First-principles data

| Crystal | Symmetry | Case | Functional | Result |
|---|---|---|---|---|
| BGaAlP3 | P3m1 | - | M06-2X | calculated smallest valence-to-conduction band gap at the same k-point 4.107 eV |
| AuLa2Ge | No. 38 | on the lattice of La2RhGe | r²SCAN | density of states within about 0.2 eV of the Fermi energy 0.643 states/eV per atom; ⟨vF⟩ 3.479 10⁵ m/s; direction-averaged Drude plasma frequency 3.103 eV; ρ0λ averaged over transport directions 20.04 10⁻¹⁶ Ω m² |
| ZnPdRhY | No. 216 | - | r²SCAN | density of states within about 0.2 eV of the Fermi energy 0.505 states/eV per atom; ⟨vF⟩ 4.413 10⁵ m/s |
| AlGa2In3As6 | No. 21 | - | r²SCAN | electron band mass 0.04 m₀ |
| Ag2B2Te2SSe | No. 5 | - | GGA-PBEsol | electron band mass 0.23 m₀ |
| InGeSb2 | R-3m | - | r²SCAN | density of states within about 0.2 eV of the Fermi energy 0.497 states/eV per atom; ⟨vF⟩ 9.856 10⁵ m/s |
| Ir3Ti2La | No. 123 | - | HSE | Hill-averaged shear modulus GH 95.59 GPa; Young's modulus E in the Hill approximation 244.6 GPa; C11 308.1 GPa; C12 100.7 GPa; C13 121.8 GPa; C33 371.4 GPa |
| MoReTaP3 | No. 8 | - | PET-MAD-S 1.6 (machine-learned potential) | average volume per atom 14.7 A^3/atom |